Simulation summary

Q: What does r2SCAN+rVV10 give for initially bare 4H-SiC(11-20), after adsorbing 0.9 HCl per nm² (1.07 nm² cell) (remark: from a provisional projection)?
A: The average Cl–Si ICOHP of added Cl bonded to 1 Si is -7.46 eV and the avg. Cl-Si bond order from ICOBI, added Cl on 1 Si is 0.87.